Calculated properties

HfO2 [Pca21], Mg on Hf's site next to a vacancy of O, charge +1, spin 1/2, on the O site with 3 Hf at a mean 2.10 Å, about C1 symmetry, nucleus: O with 4 Hf at 2.14 to 2.21 Å, 2.69 Å from the atom with the most spin by r²SCAN on HSE06 geometries (remark: this charge is never the stable one; the electron may be partly the host's own) -> quadrupolar coupling constant χ of oxygen-17 -1.82 MHz, net unpaired spin inside the atomic Voronoi polyhedron 0.025 electrons
reactant complex of the gas-phase abstraction W((CH3)3CN)2(N(CH3)2)2 + H → W(CH3C(CH2)(CH3)N)((CH3)3CN)(N(CH3)2)2 + H2, 2S+1 = 2 by r²SCAN-D4//ωB97X-D3(BJ) (remark: not checked against measurements) -> relative enthalpy at 298 K (vs. separated reactants) -57.5 kJ/mol
Al_Si–H complex near the interface between SiO<sub>2</sub> and the polar faces of 4H-SiC, in the 4H-SiC, 3.2 Å away from interface 1 with SiO<sub>2</sub>, Si face (0001) by HSE06 (remark: one site in one model; not checked against measurements) -> passivation reaction energy E<sub>r</sub> w.r.t. H<sub>2</sub> molecules, with the Fermi energy at the centre of the 4H-SiC band gap (negative values exothermic) 0.73 eV
reactant complex of the gas-phase ligand exchange Hf(N(CH3)2)4 + Al(CH3)3 → Hf(N(CH3)2)3(CH3) + Al(N(CH3)2)(CH3)2, spin multiplicity 1 by r²SCAN-D4//ωB97X-D3(BJ) (remark: not checked against measurements) -> relative enthalpy at 298 K (vs. separated reactants) -116.6 kJ/mol
(2×1)-reconstructed Ge(001) with all other surface sites left bare, band of the bend of GeH bonded to three Ge (2 modes per cell) at the reacting site before the step I* + H* → HI(g) (at facing atoms of two dimer rows (Ge-I and Ge-H)), in-plane cell area of 2.6 nm² by rev-vdW-DF2 (remark: not checked against measurements) -> I<sub>IR</sub> per cell (E ⊥ surface) 0.1 km/mol
gas-phase dissociative ionization e⁻ + BCl2(hmds) → BCl(hmds) + Cl⁺ + 2 e⁻, hmds: bis(trimethylsilyl)amido by ωB97M-V//ωB97X-D3(BJ) (remark: not checked against measurements) -> reaction threshold energy from thermochemistry at 0 K 18.04 eV
reaction Rh(cod)(Cp)* → Rh(cyclo[CH2CH2CHCHCH2CHCHCH])(Cp)* + H* on Rh(211) precovered with 1.1 (Cp) per nm², 1.78 nm² cell, cod: 1,5-cyclooctadiene by harmonic transition-state theory on rev-vdW-DF2 (remark: this method missed its lab check on clean surfaces' barriers; may be too fast, as any rise to the separated fragments isn't counted) -> base-10 logarithm of the reaction probability per incident gas molecule at 300 °C, if not blocked by the layer 0.0
cubic aluminum [Fm-3m], vacancy-assisted Si migration, replacing aluminum, with an aluminum-site vacancy as its partner by RPBE on r²SCAN geometries (remark: the same calculation in r2SCAN missed its lab check on differences between solutes) -> diffusion activation energy at the equilibrium vacancy concentration 1.03 eV, activation energy of diffusion at a fixed vacancy concentration 0.49 eV
the reaction SiCl2CH2CHCH2* → SiClCH2CHCH2* + Cl* on Co/Si-terminated CoSi2(110) by rev-vdW-DF2 (remark: this method missed its lab check) -> activation barrier relative to the adsorbed reactant 0.14 eV
cubic indium phosphide [F-43m], Mg_In at the P core of the 30° Shockley partial dislocation, Burgers vector 1/6⟨112⟩, line along ⟨110⟩, glide plane (111), core structure: glide set, with its core atoms paired along the line, one defect per 16.7 Å of line by r2SCAN (remark: this method missed its lab check in Si; includes the potential of a charged line, which depends on the cell) -> binding energy to the dislocation in charge state -1 (positive = attractive) 0.38 eV
detachment of (CH<sub>3</sub>)<sub>3</sub>CN from the W adatom of W((CH<sub>3</sub>)<sub>3</sub>CN)* on W(110), with (CH<sub>3</sub>)<sub>3</sub>CN remaining on the surface by harmonic transition-state theory on optB88-vdW//rev-vdW-DF2 (remark: the same calculation in rev-vdW-DF2 missed its lab check on barriers) -> 300 °C reverse rate constant per site at unit coverages, log10(k/s⁻¹) 4.1
tetragonal (P42/nmc) HfO2 with Sc on 6.25% of the cation sites and compensating vacancies on 1.56% of the O sites, clamped to the polar phase's (001) plane at -2% biaxial strain, in its own lowest orientation, one quasi-random Hf30Sc2O63 cell by r²SCAN+rVV10 (remark: this method missed its lab check) -> energy relative to the polar orthorhombic Pca2_1 film 51.0 meV per formula unit
bare rutile SnO2(110), ordered monolayer of the phosphonic acid C6H2F5O3P (R-PO(OH)2 → RPO3H* + H*, R = pentafluorophenyl, H* on a surface anion) by optB88-vdW on rev-vdW-DF2 geometries (remark: not checked against measurements; sensitive to the slab's thickness; a small difference, which magnifies errors; at one density or more, protons moved, so the layer isn't quite the equation's product) -> reaction energy ΔE<sub>r</sub> per molecule inserted into the monolayer (from 1.86 to 2.33 molecules/nm², negative if downhill) -4.1 eV, reaction energy ΔE<sub>r</sub> per molecule inserted into the monolayer (from 2.33 to 3.11 molecules/nm², negative if downhill) -2.6 eV
hexagonal tantalum disilicide [P6<sub>2</sub>22], vanadium at the Ta position, rich limits from the elemental reference phases or the onset of spontaneous vacancy formation, neglecting secondary compound phases by PBEsol on r²SCAN geometries (remark: not checked against measurements) -> solution energy of V under Ta-rich conditions, relative to bulk V 0.19 eV, solution energy of V under Si-rich conditions, relative to bulk V -1.56 eV
the aqueous cleavage of the Ge-Si bond of Ge(OH)2-Si on an edge of a ten-atom cage cut from silicon and capped with H, as on a (100) face, with Si elsewhere (a cluster model of SiGe) by HF2⁻, 3 further explicit waters, etchant at 1 mol/L, associative path by ωB97M-V/SMD//B3LYP-D4 (remark: this method missed its lab check) -> relative electronic energy of the product complex (separated reactants set to zero) -57.8 kJ/mol
one V atom on free-standing monolayer 1H-MoSe2 with a vacancy of one Mo and all its six Se neighbours by rev-vdW-DF2 on r²SCAN+rVV10 geometries (remark: the same calculation in r2SCAN+rVV10 missed its lab check; the top is a crossing of two electronic states; includes a lasting relaxation of the sheet; the empty opening is metastable) -> saddle-point energy for passing through, measured from the free-atom limit -6.00 eV, energy relative to an adatom on the pristine sheet at the transition state for passing through -3.84 eV
ZrO<sub>2</sub> (polar orthorhombic, No. 29) doped with La on 6.25% of cation sites and Cl on 3.12% of anion sites, zero stress, single Zr<sub>30</sub>La<sub>2</sub>O<sub>62</sub>Cl<sub>2</sub> SQS, single domain, axis 1 ∥ long axis, axis 3 ∥ P (fluorite reference) by r²SCAN+rVV10 (remark: not checked against measurements) -> piezoelectric tensor element e33 -1.88 C/m2, piezoelectric tensor element e31 -1.76 C/m2, piezoelectric tensor element e32 -1.92 C/m2, piezoelectric tensor element e15 -0.25 C/m2, piezoelectric tensor element e24 0.64 C/m2
indium gallium oxide (amorphous, 1 In per 5 Ga), Ga atom (bonded to 5 O; 3.36 Å from the defect) at interstitial H (charge -1; as H on metal; nearest metals Ga at 1.5 Å, Ga at 2.2 Å, Ga at 2.6 Å, Ga at 3.2 Å and Ga at 3.3 Å) by HSE06 on r²SCAN geometries (remark: such values missed their lab check; a learned potential made the glass; usually not the lowest form at this charge) -> ⁷¹Ga QCC (C_Q) 18.7 MHz
Cl atom transfer from adsorbed AlCl3 to the Al-terminated Ni2Al3(10-11) surface, leaving AlCl2* by harmonic transition-state theory on r²SCAN+rVV10//rev-vdW-DF2 (remark: the same calculation in rev-vdW-DF2 missed its lab check on barriers) -> log10 of the rate constant of the forward reaction in s⁻¹ at 200 °C 7.4, log10 of the rate constant of the forward reaction in s⁻¹ at 300 °C 8.4, log10 of the rate constant of the forward reaction in s⁻¹ at 400 °C 9.1, 300 °C reverse rate constant per site at unit coverages, log10(k/s⁻¹) 9.7, log10 of the reactive uptake coefficient per gas-surface collision at T = 300 °C 0.0
Ti2AlN [P63/mmc], Y on Ti's site by r2SCAN -> QTAIM atomic charge q(Y) 1.48 e, local magnetic moment on Y 0 μB, Ω<sub>rel</sub> 12.7 Å3, minimum Y-N distance 2.29 angstrom, minimum Y-Al distance 2.87 angstrom
indium gallium oxide (amorphous, 2 In per 1 Ga), O atom (bonded to 3 In and 1 Ga; 3.38 Å from the defect) at interstitial H (charge -1; as a hydroxyl; nearest metals In at 2.1 Å, In at 2.4 Å, In at 2.4 Å, In at 2.7 Å and In at 2.8 Å) by r2SCAN (remark: such values missed their lab check; a learned potential made the glass; the structure isn't a minimum in HSE06; it may ionize in a larger cell; metals trap two of the electrons, and in HSE06 such forms are almost never as stable as charge +1) -> ¹⁷O quadrupole coupling constant (C_Q) 2.64 MHz, η<sub>Q</sub> 0.69
bilayer model 2 of a-SiO<sub>2</sub> on top of a-InGaZnO<sub>4</sub>, Si atom (bonded to 4 O at 1.57 to 1.77 Å; 2.7 Å from the defect's centre; 5.1 Å into the amorphous SiO2 from the interface) at an O vacancy with added H (charge +3; 4.6 Å into the amorphous SiO2 from the interface) in a stack by HSE06 ΔSCF (remark: atoms' shifts narrowly missed their lab check; one small model of the interface; includes a wider rearrangement of the stack; atoms move off their sites; the passivant doesn't stay bonded at the defect; the frozen core made Si's shifts 12% too large in test molecules) -> Si 2p binding energy shift with respect to the same atom without the defect 2.29 eV
SiO2 on Si(111) (model 2), O atom (bonded to 2 Si at 1.61 to 1.66 Å with an angle of 140°; 3.8 Å from the defect's centre; at the interface) at a Si dangling bond (backed by three Si, a centre of the Pb family) (charge 0; spin moment 1 μB; 1.6 Å into the Si from the interface) in a stack by HSE06 ΔSCF (remark: atoms' shifts narrowly missed their lab check; one small model of the interface; the mean of any spin-split line) -> O 1s binding energy shift with respect to the same atom without the defect 0.00 eV
rhombohedral indium gallium zinc oxide [R3m], Fe at the In position, orientationally averaged, ordered configuration, 1×10²⁰ cm⁻³ defects in the +1 charge state with 4 unpaired electrons each, without scattering by free carriers by r²SCAN + T-matrix and Boltzmann transport (remark: this method missed its lab check on dopants that give free carriers; leaves out scattering by the defect's spin or reorientation; the change in the bonds probably reaches beyond the atoms calculated; the real, disordered material conducts heat much less well) -> lattice thermal conductivity at 300 K with defect scattering from the mass difference only 23.0 W/mK